## the reaction Ir(hfac)(CO)2* → Ir(CO)2* + hfac* on Ir(111) precovered with 7.4 Si per nm², 1.61 nm² cell, hfac: hexafluoroacetylacetonate
harmonic transition-state theory on r2SCAN+rVV10//rev-vdW-DF2 results
remark: the same calculation in rev-vdW-DF2 missed its lab check on clean surfaces' barriers; only an estimate, as no saddle converged; may be too fast, as any rise to the separated fragments isn't counted
log10 of the reactive sticking probability at 300 °C: 0.0